r²SCAN+rVV10 run on tetragonal MoSi2(001) on monoclinic Ag2SiS3(001) (remark: this method failed a lab check: work of separation) finished: work per unit area to separate the interface into two free surfaces = 0.909 J/m^2
r²SCAN+rVV10 run on bcc Mo(110) on cubic CoSi(110) finished: work per unit area to separate the interface into two free surfaces = 4.43 J/m^2, shortest interatomic distance across the interface = 2.46 Å, ΔΦ (Mo relative to CoSi) = -0.284 eV
r²SCAN+rVV10 run on P4/nmm BiOI(001) on R-3m Cs2O(10-14) finished: work per unit area to separate the interface into two free surfaces = 0.461 J/m^2, shortest interatomic distance across the interface = 3.71 Å, dipole-induced potential shift at the interface = 2.57 eV
r²SCAN+rVV10 run on P63/mmc AgCoO2(10-10) on F-43m VFeSb(110) finished: work per unit area to separate the interface into two free surfaces = 1.92 J/m^2, shortest interatomic distance across the interface = 1.75 Å, dipole-induced potential shift at the interface = 0.885 eV
r²SCAN+rVV10 run on Pb(001) on Al-terminated 211 MAX-structured Ta2AlC(0001) finished: reversible work per unit area to separate the interface into two free surfaces = 1.56 J/m^2, work of adhesion (limited to the metal's work of cohesion) = 0.933 J/m^2, contact angle θ = 0 °, separation between the metal and substrate slabs = 2.50 Å
r²SCAN+rVV10 run on fcc Ni(111) on hexagonal YGa2(0001) finished: work per unit area to separate the interface into two free surfaces = 3.57 J/m^2, shortest interatomic distance across the interface = 2.48 Å, ΔΦ (Ni relative to YGa2) = 0.712 eV
r²SCAN+rVV10 run on CrB-type NiB(010) on cubic TaN(100) finished: work per unit area to separate the interface into two free surfaces = 2.42 J/m^2, shortest interatomic distance across the interface = 2.44 Å, ΔΦ (NiB relative to TaN) = 2.05 eV
r²SCAN+rVV10 run on rhombohedral KDyS2(0001) on cubic Si(110), fit 2 finished: work per unit area to separate the interface into two free surfaces = 0.349 J/m^2, shortest interatomic distance across the interface = 3.35 Å, dipole-induced potential shift at the interface = -3.02 eV
r²SCAN+rVV10 run on cubic Dy2O3(110) on cubic In2O3(110) finished: work per unit area to separate the interface into two free surfaces = 3.11 J/m^2, shortest interatomic distance across the interface = 2.18 Å, dipole-induced potential shift at the interface = -1.60 eV
r²SCAN+rVV10 run on orthorhombic ScGe(010) on fluorite-type NiSi2(110) finished: work per unit area to separate the interface into two free surfaces = 2.03 J/m^2, shortest interatomic distance across the interface = 2.65 Å, ΔΦ (ScGe relative to NiSi2) = -1.80 eV
r²SCAN+rVV10 run on P63/mmc Zr(0001) on P63/mmc MoS2(0001) (remark: this method failed a lab check: work of separation) finished: work per unit area to separate the interface into two free surfaces = 2.68 J/m^2
r²SCAN+rVV10 run on tetragonal CuAl2(110) on B2 TbMg(110), fit 2 finished: work per unit area to separate the interface into two free surfaces = 2.37 J/m^2, shortest interatomic distance across the interface = 2.68 Å, ΔΦ (CuAl2 relative to TbMg) = 0.767 eV
r²SCAN+rVV10 run on Pnma PtSi(101) on P63/mmc Mg(0001) finished: work per unit area to separate the interface into two free surfaces = 2.56 J/m^2, shortest interatomic distance across the interface = 2.68 Å, ΔΦ (PtSi relative to Mg) = 1.17 eV
r²SCAN+rVV10 run on Cr(110) on Nb-terminated 211 MAX-structured Nb2AlC(0001) finished: reversible work per unit area to separate the interface into two free surfaces = 4.58 J/m^2, work of adhesion (limited to the metal's work of cohesion) = 4.58 J/m^2, separation between the metal and substrate slabs = 2.42 Å
r²SCAN+rVV10 run on cubic InP(100) on tetragonal Ba2CaWO6(001), fit 2 finished: work per unit area to separate the interface into two free surfaces = 1.25 J/m^2, shortest interatomic distance across the interface = 2.10 Å, dipole-induced potential shift at the interface = 2.19 eV
r²SCAN+rVV10 run on orthorhombic KAs(010) on rhombohedral Sb2Te3(0001) finished: work per unit area to separate the interface into two free surfaces = 0.275 J/m^2, shortest interatomic distance across the interface = 3.31 Å, dipole-induced potential shift at the interface = -2.02 eV
r²SCAN+rVV10 run on I4/mcm Cr5B3(112) on Pmmn CuTe(001) finished: work per unit area to separate the interface into two free surfaces = 2.35 J/m^2, shortest interatomic distance across the interface = 2.41 Å, ΔΦ (Cr5B3 relative to CuTe) = 0.214 eV
r²SCAN+rVV10 run on monoclinic Y2MoO6(110) on tetragonal CuGaS2(103) finished: work per unit area to separate the interface into two free surfaces = 0.882 J/m^2, shortest interatomic distance across the interface = 1.90 Å, dipole-induced potential shift at the interface = -0.808 eV
r²SCAN+rVV10 run on orthorhombic Ag2GeS3(100) on hexagonal MoTe2(0001) finished: work per unit area to separate the interface into two free surfaces = 0.304 J/m^2, shortest interatomic distance across the interface = 3.50 Å, dipole-induced potential shift at the interface = 0.246 eV
r²SCAN+rVV10 run on rutile IrO2(100) on tetragonal AlInP2(112) [zincblende (110)] (remark: this method failed a lab check: work of separation) finished: work per unit area to separate the interface into two free surfaces = 2.68 J/m^2
r²SCAN+rVV10 run on orthorhombic MgSiN2(010) on orthorhombic Rb2PtS2(001) finished: work per unit area to separate the interface into two free surfaces = 0.409 J/m^2, shortest interatomic distance across the interface = 2.63 Å, dipole-induced potential shift at the interface = 2.59 eV
r²SCAN+rVV10 run on hexagonal Sr(0001) on wurtzite-derived Zn2PN3(100) (remark: this method failed a lab check: work of separation) finished: work per unit area to separate the interface into two free surfaces = 1.52 J/m^2
r²SCAN+rVV10 run on bcc Li(110) on hexagonal Nb3Se4(10-10) finished: work per unit area to separate the interface into two free surfaces = 1.66 J/m^2, shortest interatomic distance across the interface = 2.51 Å, ΔΦ (Li relative to Nb3Se4) = -1.75 eV
r²SCAN+rVV10 run on tetragonal MnGa(001) on rhombohedral Ti8C5(01-12) finished: work per unit area to separate the interface into two free surfaces = 3.07 J/m^2, shortest interatomic distance across the interface = 2.05 Å
r²SCAN+rVV10 run on orthorhombic SrZnO2(001) on hexagonal InGaO3(0001) finished: work per unit area to separate the interface into two free surfaces = 2.36 J/m^2, shortest interatomic distance across the interface = 1.87 Å, dipole-induced potential shift at the interface = -1.62 eV
r²SCAN+rVV10 run on bcc Ta(110) on orthorhombic BaZnOS(010) (remark: this method failed a lab check: work of separation) finished: work per unit area to separate the interface into two free surfaces = 1.68 J/m^2
r²SCAN+rVV10 run on orthorhombic Pd2B(110) on spinel ZnAl2S4(111) (remark: this method failed a lab check: work of separation) finished: work per unit area to separate the interface into two free surfaces = 1.68 J/m^2
r²SCAN+rVV10 run on hexagonal Hf(0001) on rhombohedral Al4C3(0001) (remark: this method failed a lab check: work of separation) finished: work per unit area to separate the interface into two free surfaces = 3.15 J/m^2
r²SCAN+rVV10 run on cubic CuCl(110) on rock-salt MgO(100) finished: work per unit area to separate the interface into two free surfaces = 0.246 J/m^2, shortest interatomic distance across the interface = 2.91 Å, dipole-induced potential shift at the interface = 0.0104 eV
r²SCAN+rVV10 run on rhombohedral Bi2Se3(0001) on cubic K2Se(111) finished: work per unit area to separate the interface into two free surfaces = 0.232 J/m^2, shortest interatomic distance across the interface = 3.27 Å, dipole-induced potential shift at the interface = 1.07 eV
r²SCAN+rVV10 run on orthorhombic BaZnF4(010) on orthorhombic Sr2Nb2O7(010) finished: work per unit area to separate the interface into two free surfaces = 0.673 J/m^2, shortest interatomic distance across the interface = 2.44 Å, dipole-induced potential shift at the interface = 0.0230 eV
r²SCAN+rVV10 run on F-43m CdSe(110) on Pnma Ca2SiO4(100) finished: work per unit area to separate the interface into two free surfaces = 0.625 J/m^2, shortest interatomic distance across the interface = 2.35 Å, dipole-induced potential shift at the interface = 2.49 eV